First-principles data

CH3C(CH3)N* + O* → CH3C(CH2)N* + OH* on Mo(321) by r2SCAN+rVV10//rev-vdW-DF2 (remark: the same calculation in rev-vdW-DF2 missed its lab check) → activation energy relative to the separately adsorbed reactants 1.12 eV
the reaction H2O* + O* → 2 OH* on Ru(0001) by optB88-vdW//rev-vdW-DF2 (remark: the same calculation in rev-vdW-DF2 missed its lab check) → activation energy relative to the separately adsorbed reactants 0.54 eV
reaction between surface-bound ZnF and H that leaves Zn and HF adsorbed on the (111) plane of rhodium by rev-vdW-DF2 (remark: this method missed its lab check; the saddle is only one stage's, and another may be higher; DFT didn't follow the whole path) → activation energy relative to the separately adsorbed reactants 0.90 eV
CCHCHCHC(C)O* + O* → CCHCHCC(C)O* + OH* on Ir(211) by r2SCAN+rVV10//rev-vdW-DF2 (remark: the same calculation in rev-vdW-DF2 missed its lab check) → activation energy relative to the separately adsorbed reactants 1.73 eV